First-principles data

transition-state theory on optB88-vdW//r2SCAN+rVV10 run on amorphous SiO2 with 4.1 OH/nm², reaction O-H* + HfI4 → O-HfI3* + HI at a full inhibitor layer of (dimethylamino)trimethylsilane (bound by SiMe3(NMe2) + H* → SiC3H9* + C2H7N; 2.8 per nm²), 1.45 nm² surface unit cell, gas-phase pressure of 10 Pa (remark: not checked against measurements; an unconfirmed saddle; one patch of a glass that a learned potential made; the slab has a lower form; with estimated vibrations) finished: log10 of the net rate per site in s⁻¹, ignoring competing reactions (150 °C) = -17.8, log10 of the net rate per site in s⁻¹, ignoring competing reactions (250 °C) = -14.6, log10 of the net rate per site in s⁻¹, ignoring competing reactions (350 °C) = -12.4
transition-state theory on r2SCAN+rVV10 run on a-Si3N4 surface bearing 4.3 NH2 groups and 4.3 NH groups per nm², reaction C3H7Cl2Si* + H2O → C3H8Cl2OSi + H* at a full inhibitor layer of trichloro(propyl)silane (bound by Si(nPr)Cl3 + H* → SiC3H7Cl2* + HCl; 2.6 per nm²), 1.16 nm² surface unit cell, gas-phase pressure of 10 Pa (remark: this method missed its lab check on layers' densities and losses; a higher saddle may lie on the way; its edge-sharing tetrahedra may be unusually reactive; one patch of a glass that a learned potential made; the loss may only thin the layer; the slab has a lower form) finished: log10 of the net rate per site in s⁻¹, ignoring competing reactions (150 °C) = -8.1, log10 of the net rate per site in s⁻¹, ignoring competing reactions (250 °C) = -6.5, log10 of the net rate per site in s⁻¹, ignoring competing reactions (350 °C) = -5.3, log10 of the net rate per site in s⁻¹, ignoring competing reactions (450 °C) = -4.4
transition-state theory on optB88-vdW//r2SCAN+rVV10 run on clean Ru(0001), reaction [C3H8N]* + Hf(NMe2)4 → NMe2* + [C3H8N]Hf(NMe2)3* (Hf(NMe2)4 = tetrakis(dimethylamido)hafnium) at a full inhibitor layer of trimethylamine (bound by NMe3 → C3H8N* + ½ H2; 3.2 per nm²), less one molecule per cell,, 1.57 nm² surface unit cell, gas-phase pressure of 10 Pa (remark: not checked against measurements; from a constrained structure, not a true saddle; the product can fall back, so it assumes a further step that takes 1 s; with estimated vibrations) finished: log10 of the net rate per site in s⁻¹, ignoring competing reactions (150 °C) = -13.4, log10 of the net rate per site in s⁻¹, ignoring competing reactions (250 °C) = -14.7, log10 of the net rate per site in s⁻¹, ignoring competing reactions (350 °C) = -15.5
transition-state theory on optB88-vdW//r2SCAN+rVV10 run on clean W(110), reaction HfCp(NMe2)3 → Hf(C5H5)(NMe2)2* + NMe2* (HfCp(NMe2)3 = (cyclopentadienyl)tris(dimethylamido)hafnium) at a full inhibitor layer of pyrrole (bound by pyrrole → C4H4N* + ½ H2; 4.7 per nm²), 1.48 nm² surface unit cell, gas-phase pressure of 10 Pa (remark: not checked against measurements; a structure isn't fully relaxed; from a constrained structure, not a true saddle; the final products' energy is unknown; with estimated vibrations) finished: log10 of the net rate per site in s⁻¹, ignoring competing reactions (150 °C) = -54.6, log10 of the net rate per site in s⁻¹, ignoring competing reactions (250 °C) = -45.5, log10 of the net rate per site in s⁻¹, ignoring competing reactions (350 °C) = -39.3
transition-state theory on HSE06-D3(BJ)//r2SCAN+rVV10 run on amorphous Al2O3 with 7.2 OH per nm², reaction WF6 → WF5* + F* at a full inhibitor layer of bis(dimethylamino)dimethylsilane (bound by SiMe2(NMe2)2 + H* → SiC4H12N* + C2H7N; 1.8 per nm²), 1.11 nm² cell, gas at 10 Pa (remark: not checked against measurements; a product has no bond to the surface, and might desorb; a surface atom is drawn up, over an unknown barrier; from a constrained structure, not a true saddle; one patch of a glass that a learned potential made; other bonds change too; the slab has a lower form; the top may be a constrained point on the way into the layer; with estimated vibrations) finished: log10 of the net rate per site in s⁻¹, ignoring competing reactions (250 °C) = 0.3, log10 of the net rate per site in s⁻¹, ignoring competing reactions (400 °C) = 0.2, log10 of the net rate per site in s⁻¹, ignoring competing reactions (550 °C) = 0.1